HSE06 (relaxed in HSE06) run on low-density amorphous InGaZnO4 (mass density 5.24 g/cm³) containing an F_i defect, site of a twofold-coordinated fluoride anion at charge -1, F–Zn distances of 1.96 and 2.07 Å, Fermi energy at the conduction band edge, with respect to ½F2 (remark: a learned potential made the glass; not checked against measurements; one site in one model) finished: formation energy (charge -1) = -3.47 eV